| formula | system | functional | remark | log10 of the forward rate constant in s⁻¹ at 200 °C | log10 of the forward rate constant in s⁻¹ at 300 °C | log10 of the forward rate constant in s⁻¹ at 400 °C |
|---|---|---|---|---|---|---|
| MoCl5* → MoCl4* + Cl* on Mo(110) already carrying 10.7 × 10¹⁴ H adatoms/cm² | slab area 1.12 × 10⁻¹⁴ cm² per cell | harmonic transition-state theory on optB88-vdW//rev-vdW-DF2 | the same calculation in rev-vdW-DF2 missed its lab check on clean surfaces' barriers; the layer rearranges into a higher form than its reference, and a lower one may exist; an adsorbed state may be short-lived; it may split as it lands; a ligand has nearly left the adsorbed molecule; the saddle has no imaginary mode on a rigid slab; may be too fast, as any rise to the separated fragments isn't counted | 12.1 | 12.1 | 12.2 |